formula & method & remark & result \\
\hline
antiferroelectric PbZrO3 (100) covered by hexagonal MoS2 (0001) & r2SCAN+rVV10 & - & work of separation per unit area 0.30 J/m^2; shortest nearest-neighbour distance across the interface 2.85 Å; dipole-induced potential shift at the interface -0.10 eV \\
Fd-3m ZnFe2O4(100) on F-43m InAs(100) & r2SCAN+rVV10 with HSE06 band edges & - & valence band offset of ZnFe2O4 with respect to InAs -1.62 eV; conduction band offset of ZnFe2O4 with respect to InAs 0.98 eV \\
film of IrO2 on ZnO (0001) & r2SCAN meta-GGA & - & areal energy density of the interface 1.50 J/m^2 \\
cubic GaP (110)/cubic LaN (100) interface & r2SCAN+rVV10 with HSE06 band edges & - & valence band offset of GaP with respect to LaN -0.02 eV; conduction band offset of GaP with respect to LaN 1.55 eV \\
Au(111) on Sc2O3(110) (bixbyite structure) & r2SCAN+rVV10 & - & metal–substrate distance 2.24 Å \\
1L phosphorene contacted by Ca2N & r2SCAN+rVV10 & the sheet didn't stay whole & work of separation without relaxation 1.921 J/m^2; interlayer spacing at the contact 2.639 Å; contact work function 3.591 eV; ΔE_vac on adding the sheet 0.683 eV \\
tetragonal Sr4P2O (001) covered by tetragonal Ti5Si4 (001) & r2SCAN+rVV10 & this method failed a lab check: work of separation & work of separation per unit area 1.86 J/m^2 \\
R-3m PdCoO2(0001) on I41/amd LuPO4(110) & r2SCAN+rVV10 & this method failed a lab check: work of separation & work of separation per unit area 1.71 J/m^2 \\
film of ZrRu on F-terminated diamond (111) & r2SCAN with HSE06 band edges & this method failed its lab check & ΦBn 0.92 eV; ΦBp 4.37 eV \\
film of TiGe2 on InAlAs2 (001) & r2SCAN with HSE06 band edges & this method failed a lab check: a barrier's change between two contacts on one III–V crystal; this method failed a lab check: a barrier's change between two nitrides or other such compounds on Si or Ge & ΦBn 0.40 eV; ΦBp 0.96 eV \\
L12-ordered CuAu3 (110) covered by tetragonal Nb4O5 (100) & r2SCAN+rVV10 & - & work of separation per unit area 3.20 J/m^2; shortest nearest-neighbour distance across the interface 2.02 Å; ΔΦ (Nb4O5 relative to CuAu3) -1.09 eV \\
cubic InSb (110) covered by t-HfO2 (101) & r2SCAN+rVV10 & - & work of separation per unit area 0.52 J/m^2; shortest nearest-neighbour distance across the interface 2.27 Å; dipole-induced potential shift at the interface -0.26 eV \\